At the LAK on r2SCAN geometries level, an O atom (bonded to 1 In, 1 Ga and 1 Zn; 3.78 Å from the defect) at an O vacancy (charge +2; the missing O was bonded to 3 In; nearest metals In at 2.2 Å, In at 2.3 Å, In at 2.6 Å, Ga at 3.3 Å and Zn at 3.7 Å) in amorphous InGaZnO4 of low density (4.75 g/cm³) (remark: such values missed their lab check; a learned potential made the glass; includes a lasting rearrangement of the glass) shows a ¹⁷O quadrupole coupling constant (C_Q) of 3.57 MHz.